First-principles data

According to PBEsol on r2SCAN geometries, substitutional Rh on the W site in amorphous W2N (arithmetic mean over sites) (remark: not checked against measurements; a learned potential made the glass; only 2 sites gave a value; sites were chosen for an easy hop of the host's atom) has an Ea(vacancy hop) − Ea(W self-hop), from barrier difference minus vacancy binding of -0.31 eV.